monoclinic BaSnS2(1 0 0) slab in P21/c, monoclinic | DFT (r2SCAN) | surface energy: 0.35 J/m²
Ba6AgS5 in C2/m, (021) surface | r2SCAN+rVV10 | surface energy: 0.64 J/m²
tetragonal BeZnGe2As4(1 0 0) slab in I-4, tetragonal | DFT (r2SCAN) | surface energy: 1.07 J/m²
α-Hg in R-3m, (02-21) surface | r2SCAN+rVV10 | surface energy: 0.49 J/m²
trigonal Li5Ta24Se49(0001) slab in P3m1, trigonal | r2SCAN+rVV10 | surface energy: 0.12 J/m²
trigonal LaTi6N9(11-23) slab in P-31m, trigonal | DFT (r2SCAN) (remark: may be polar) | surface energy: 1.32 J/m²
orthorhombic Os2Ga5Si(0 2 1) slab in Cmm2, orthorhombic | DFT (r2SCAN) | surface energy: 1.27 J/m²
hexagonal MnMoN2(10-10) slab in P63/mmc, hexagonal | DFT (r2SCAN) | surface energy: 2.18 J/m²